Within DFT-r2SCAN, the ruthenium boride RuB2 (Pmmn) is found to have a DOS within ~0.4 eV of E_F of 0.230 states/eV per atom.
An In_Ti center in A15 PtTi3 (1 in 24) was studied in BLYP, where its DOS within ~0.4 eV of E_F equals 1.211 states/eV per atom.
Ag8CuIn5 intermetallic (P3m1) was studied in PBEsol+D3(BJ) (remark: doubtful: it includes the strain energy of another functional's geometry), where its formation enthalpy equals 0.1 eV/atom.
The (010) surface of lanthanum gallium selenide LaGaSe2 (Pmc21) (11.6 Å film) was studied in DFT-HSE06, where its theoretical E_g^dir equals 1.490 eV.